{"compound": "methylated amorphous SiO2 (a model of SiOCH), with 2.8 Si-CH3 and 1.4 OH per nm²", "system": "reaction O-H* + HfCp2Me2 → O-Hf(C5H5)2Me* + CH4 (HfCp2Me2 = bis(cyclopentadienyl)dimethylhafnium), 1.45 nm² cell, gas at 10 Pa", "method": "transition-state theory on rev-vdW-DF2//r2SCAN+rVV10", "remark": "not checked against measurements; one patch of a glass that a learned potential made; the slab may have a lower form", "Ea for desorption of the gaseous product (Arrhenius, 250 °C) [eV]": 0.05, "log10[k_des(product) (s⁻¹)] at 250 °C": 12.0}
{"compound": "an extra Na atom in amorphous AlN", "system": "charge +1, mean over cells", "method": "r2SCAN+rVV10 on r2SCAN geometries", "remark": "not checked against measurements; a learned potential made the glass; a lower path may be missing", "energy barrier to migrate 10 Å from the most stable site [eV]": 3.22}
{"compound": "gas-phase reaction SiBr3CH3 → SiBr2CH2 + HBr", "method": "RPBE//PBE0-D3(BJ)", "ΔH_298K of reaction [kJ/mol]": 288.6}
{"compound": "polar orthorhombic (space group No. 29) Hf0.5Zr0.5O2 co-substituted with Y (3.12% of cation sites) and Sc (3.12% of cation sites) plus compensating O-site vacancies (1.56% of O sites)", "system": "zero stress, single Hf15Zr15YScO63 SQS cell, homogeneous polarization switching with polar and spacer layers interchanged", "method": "HSE06 on r2SCAN+rVV10 geometries", "remark": "not checked against measurements; the band's highest image may be no saddle; may be too low, as this method's own top may lie elsewhere; another path to the same state is lower", "switching barrier Eb [meV per formula unit]": 43.2}
{"compound": "silver monoxide (AgO)", "space_group": "P4_2/mmc", "system": "relaxed using the r2SCAN functional", "method": "r2SCAN", "average Fermi velocity [×10⁵ m/s]": 4.03}
{"compound": "beta-silicon nitride", "system": "C replacing N, charge-state-specific ground-state geometry", "method": "HSE06", "remark": "the supercell may bias an open shell's anisotropy; not checked against measurements", "hydrostatic strain-induced shift in formation energy for charge state q = 0 at ΔV/V = -1.5% [meV]": 100, "hydrostatic strain-induced shift in formation energy for charge state q = 0 at ΔV/V = +1.5% [meV]": -99, "formation enthalpy change of the defect in charge state 0 with -2% equibiaxial strain in the (001) plane [meV]": 354, "formation enthalpy change of the defect in charge state 0 with +2% equibiaxial strain in the (001) plane [meV]": -365, "ΔE_form (-1% strain, uniaxial stress ∥ [100], q = 0, most stable orientation) [meV]": 51, "ΔE_form (+1% strain, uniaxial stress ∥ [100], q = 0, most stable orientation) [meV]": -53}
{"compound": "polar o-Hf0.5Zr0.5O2 with 6.25% of the cations replaced by Ge", "system": "Hf15Zr15Ge2O64 SQS (one configuration), (001) film strained biaxially by -2%, collective polarization reversal with role reversal of polar and spacer layers", "method": "PBEsol", "remark": "the same calculation in r2SCAN+rVV10 missed its lab check; real films switch at far lower fields", "Ec,int from the path's maximum slope, forward direction [MV/cm]": 11.3, "Ec (intrinsic, max. path slope, backward) [MV/cm]": 10.6}
{"compound": "reaction iPr-amd* → CH3CH(CH2)NC(CH3)NCH(CH3)CH3* + H* on Co(0001)", "system": "iPr-amd: N,N'-diisopropylacetamidinate", "method": "rev-vdW-DF2", "d(C–H) at the transition state for the bond being cleaved [angstrom]": 1.58, "ν‡ (magnitude of the imaginary frequency, fixed slab) [cm-1]": 866, "net Bader charge on the adsorbate in the activated complex [e]": -0.89, "zero-point energy contribution to the forward activation barrier [eV]": -0.19}
{"compound": "low-density amorphous InGaZnO4 (5.24 g/cm³)", "system": "hydroxyl's O at an O vacancy holding two H (charge +2)", "method": "r2SCAN", "remark": "such values missed their lab check; a learned potential made the glass; some sites include a lasting rearrangement of the glass", "mean magnitude of the ¹⁷O quadrupolar coupling constant C_Q over 8 sites [MHz]": 6.18, "¹⁷O C_Q magnitude (min of 8 sites) [MHz]": 3.79, "max abs(C_Q) of ¹⁷O over 8 sites [MHz]": 7.70, "1σ spread in the magnitude of C_Q(¹⁷O) across 8 sites [MHz]": 1.19}
{"compound": "Ge–O bond cleavage in GeCl2(OH)-OGeH3 (a cluster model of GeO2) by F⁻ in aqueous solution", "system": "3 extra explicit H2O, [etchant] = 1 M, associative pathway", "method": "ωB97M-V/SMD//B3LYP-D4", "remark": "this method missed its lab check", "Int3 adduct free energy vs. free reactants (25 °C) [kJ/mol]": -0.1, "ΔG‡ of TS4 (Ge–O bond scission) measured from the separated reactants at 25 °C [kJ/mol]": 14.0, "product-complex free energy at 25 °C, referenced to the free reactants [kJ/mol]": -3.7}
{"compound": "gaseous BH3(NCMe)", "system": "name: (acetonitrile)trihydridoboron", "method": "ωB97X-D3(BJ)", "ZPVE [eV]": 2.113}
{"compound": "bare Ru(0001)", "system": "inhibitor layer of thiophene (bound by thiophene → C4H4S*), 1.57 nm² cell, 0.6 molecules per nm²", "method": "r2SCAN+rVV10", "average C-Ru bond length to the surface [angstrom]": 2.17, "average S-Ru bond length to the surface [angstrom]": 2.33, "mean net Bader charge of the largest adsorbed fragment per molecule [e]": -0.81, "Δμ per cell vs. the uninhibited surface (positive for positive end outward) [e Å]": 0.40}
{"compound": "β-gallia", "system": "N replacing O paired with N replacing O, charge +1, spin 1/2, on the O site with 3 Ga at a mean 1.87 Å and the O site with 3 Ga at a mean 1.87 Å, about C2h symmetry, nucleus: Ga with 6 O at 1.91 to 2.12 Å, 4.35 Å from the atom with the most spin, mean of 4 alike", "method": "HSE06", "remark": "this charge is never the stable one; the isotropic part lacks core polarization", "⁶⁹Ga isotropic hyperfine coupling [MHz]": -3.13, "⁶⁹Ga anisotropic hyperfine parameter b (A∥ = a + 2b) [MHz]": 0.17}
{"compound": "intermediate in the aqueous cleavage of the Si-Cl bond of SiH(SiH3)2-Cl (a cluster model of silicon after a halogen's etch) by water", "system": "3 further explicit waters, in pure water, associative path; at this point: adduct", "method": "ωB97M-V/SMD//B3LYP-D4", "Si-Cl Wiberg bond order (bond to the leaving group)": 0.41, "intrinsic atomic orbital partial charge on the central silicon atom [e]": 0.52, "partial charge on the leaving chlorine from intrinsic atomic orbital analysis [e]": -0.64, "Wiberg bond order of the new Si–O bond": 0.40}
{"compound": "gaseous SiEt2Cl2", "system": "name: dichlorodiethylsilane", "method": "B2GP-PLYP-D3(BJ)//ωB97X-D3(BJ)", "remark": "not checked against measurements; the ion is at best metastable", "vertical photodetachment energy of the anion [eV]": 2.12}
{"compound": "amorphous In-Ga-Zn oxide (In:Ga:Zn = 1:1:4)", "system": "O atom (bonded to 1 In, 1 Ga and 3 Zn; to 1 In, 1 Ga and 2 Zn without the defect; 3.31 Å from the defect) at interstitial H (charge +1; as a hydroxyl; nearest metals Zn at 2.3 Å, Zn at 2.4 Å, Zn at 2.4 Å, In at 2.5 Å and Zn at 2.6 Å)", "method": "r2SCAN", "remark": "such values missed their lab check; a learned potential made the glass; includes a lasting rearrangement of the glass", "¹⁷O C_Q [MHz]": -2.12, "quadrupole asymmetry parameter η": 0.82}
{"compound": "CaF2", "space_group": "Fm-3m", "system": "interstitial W, in the growth that favours it most, with chemical potentials relative to the elements of 0 eV for W", "method": "r2SCAN with HSE06 band edges", "remark": "a lower state may be missing; the guest may have taken a host atom's site; an unsure finite-size correction; not checked against measurements", "ΔEf(q = +5) with the Fermi energy at the VBM [eV]": -12.18}
{"compound": "gas-phase dissociation SiH2(NMe2) → SiH(NMe2) + H", "method": "ωB97M-V//ωB97X-D3(BJ)", "remark": "not checked against measurements", "bond dissociation energy (BDE) at 0 K [eV]": 2.04}
{"compound": "unsupported 2-cation-layer ZrO2 (110) slab cleaved from the tetragonal P42/nmc phase", "system": "hkl in the 3.6 × 3.6 × 5.2 Å cell setting, O → 2 F substitution at a coverage of 2 per 26 Å² on each surface", "method": "r2SCAN+rVV10", "remark": "not checked against measurements; the film left that phase as it relaxed, and what it became depends on the search; the k-mesh can miss a band edge", "ionisation energy I (mean of top and bottom faces) [eV]": 7.92, "E_vac − E_CBM averaged over both faces [eV]": 3.27, "calculated bandgap energy (counting any surface states) [eV]": 4.65}
{"compound": "amorphous In-Ga-Zn-O (In:Ga:Zn = 1:4:1)", "system": "Ga atom (bonded to 4 O; to 5 O without the defect; 2.28 Å from the defect) at an O vacancy (charge +2; the missing O was bonded to 3 Ga; nearest metals Ga at 1.8 Å, Ga at 2.1 Å, Ga at 2.3 Å, In at 2.8 Å and Ga at 3.3 Å)", "method": "HSE06 on r2SCAN geometries", "remark": "such values missed their lab check; a learned potential made the glass; includes a lasting rearrangement of the glass", "⁷¹Ga quadrupole coupling C_Q (eQV_zz/h) [MHz]": 18.3}
{"compound": "amorphous In-Ga-Zn-O (In:Ga:Zn = 2:2:1)", "system": "O atom (bonded to 2 In and 1 Ga at 1.82 to 2.11 Å), pristine, quenched model 3", "method": "r2SCAN", "remark": "such values missed their lab check; a learned potential made the glass", "¹⁷O C_Q [MHz]": 5.09, "quadrupole asymmetry parameter η": 0.27}
{"compound": "Ru(C6H6) adsorbate on Ru/Si-terminated RuSi(110) in the CsCl structure", "method": "rev-vdW-DF2", "sum of net atomic Bader charges over the adsorbate [e]": -0.08, "adsorption-induced work function shift Δφ for a surface area of 0.97 nm² per adsorbate [eV]": -1.01, "highest harmonic wavenumber of the adsorbate [cm-1]": 3105}
{"compound": "clean Pt(111)", "system": "reaction Ru(tmm)(CO)3 → Ru(tmm)(CO)2* + CO* (Ru(tmm)(CO)3 = tricarbonyl(trimethylenemethane)ruthenium) at a full inhibitor layer of aniline (bound by aniline → aniline*; 1.8 per nm²), in-plane cell area 1.67 nm², pressure of the gas 10 Pa", "method": "transition-state theory on optB88-vdW//r2SCAN+rVV10", "remark": "not checked against measurements; from a constrained structure, not a true saddle; the inhibitors move aside, over an unknown barrier; the top may be a constrained point on the way into the layer; with estimated vibrations", "lg(k/s⁻¹) for the reaction starting from the adsorbed state, 250 °C": 5.8}
{"compound": "gas-phase dissociative ionization e⁻ + HfCpF2 → HfCpF⁺ + F + 2 e⁻", "method": "B2GP-PLYP-D3(BJ)//ωB97X-D3(BJ)", "remark": "not checked against measurements", "0 K thermochemical threshold energy [eV]": 13.23}